First-principles data

* rocksalt LaO, ε_biax = +3% in the (001) plane: LAK density of electronic states g(E) within roughly 0.2 eV on either side of the Fermi level 0.546 states/eV per atom, average vF 6.669 10⁵ m/s, total energy per atom referenced to zero strain 22.04 meV atom⁻¹, avg. in-plane stress (+ = tension) 6.427 GPa